First-principles data

LDA run on fluorite-type PtSn2, (311) surface, 7.8 Å thick finished: density of states within about 0.2 eV of the Fermi energy = 0.422 states/eV per atom